Computed values

crystal  case  theory  result
intermediate in the aqueous oxidation of the Si-Si bond of Si(OH)2-Si on an edge of a ten-atom cage cut from silicon and capped with H, as on a (100) face (a cluster model of silicon) by H2O2  3 further explicit waters, etchant at 1 mol/L, multistep oxidation; at this point: adduct  B3LYP-D4/C-PCM  Si-Si bond distance (bond to the leaving group) 2.390 angstrom
third transition state in the aqueous cleavage of the Si-Si bond of Si(OH)3-SiH3 (a cluster model of silicon) by F⁻ with NH4⁺  3 further explicit waters, etchant at 1 mol/L, its parts already together, associative path; at this point: H transfer  B3LYP-D4/C-PCM  Si-Si bond distance (bond to the leaving group) 4.012 angstrom; imaginary frequency magnitude 883 cm^-1
the first transition state in the aqueous cleavage of the Si-Si bond of SiH2(OH)-Si(SiH3)2GeH3 (a cluster model of SiGe) by HF  3 further explicit waters, etchant at 1 mol/L, associative path; at this point: Si-F forms and 2 H transfers  B3LYP-D4/C-PCM  Si-Si bond distance (bond to the leaving group) 2.369 angstrom; imaginary frequency magnitude 532 cm^-1; Si···F distance for the bond being formed 1.949 angstrom; ∠(incoming group···central atom–leaving group) 86 degrees
second transition state in the aqueous oxidation of the Si-Si bond of Si(SiH3)(OH)F-SiH3 (a cluster model of silicon) by HO2⁻  3 further explicit waters, etchant at 1 mol/L, multistep oxidation; at this point: Si-O forms, Si-Si breaks and O-O breaks  B3LYP-D4/C-PCM  Si-Si bond distance (bond to the leaving group) 2.461 angstrom; imaginary frequency magnitude 340 cm^-1
transition state of the gas-phase oxidative addition Ru(C2H5)Cp(CO) + Si2H6 → Ru(C2H5)(SiH3)2Cp(CO)  on the singlet potential energy surface  ωB97X-D3(BJ)  silicon–silicon separation in the breaking bond 2.36 angstrom; Mayer bond index of the cleaving Si–Si bond 0.84; Ru-Si distance (shorter forming bond) 2.75 Å; Ru-Si Mayer bond order (shorter forming bond) 0.29; Ru-Si distance (longer forming bond) 2.89 Å; Ru-Si Mayer bond order (longer forming bond) 0.22
the gas-phase oxidative addition Ir(CH2CHCH2)(CO)2 + Si2H6 → Ir(CH2CHCH2)(SiH3)2(CO)2  -  ωB97X-D3(BJ)  r(Si···Si) in the product, broken bond 3.02 angstrom; Mayer bond order of the broken Si–Si bond in the product 0.20; Ir-Si distance (shorter new bond in the product) 2.39 Å; Ir-Si Mayer bond order (shorter new bond in the product) 0.72; Ir-Si distance (longer new bond in the product) 2.41 Å; Ir-Si Mayer bond order (longer new bond in the product) 0.73
the first transition state in the aqueous cleavage of the Si-Si bond of SiH2(OH)-Si(GeH3)3 (a cluster model of SiGe) by water  3 further explicit waters, in pure water, direct path with no adduct; at this point: Si-O forms, Si-Si breaks and 2 H transfers  B3LYP-D4/C-PCM  Si-Si bond distance (bond to the leaving group) 2.797 angstrom; imaginary frequency magnitude 33 cm^-1; Si···O distance for the bond being formed 1.757 angstrom; ∠(incoming group···central atom–leaving group) 169 degrees
third transition state in the aqueous cleavage of the Si-Si bond of SiH2(OH)-Si(OH)3 (a cluster model of silicon) by water  3 further explicit waters, in pure water, associative path; at this point: 3 H transfers  B3LYP-D4/C-PCM  Si-Si bond distance (bond to the leaving group) 3.815 angstrom; imaginary frequency magnitude 942 cm^-1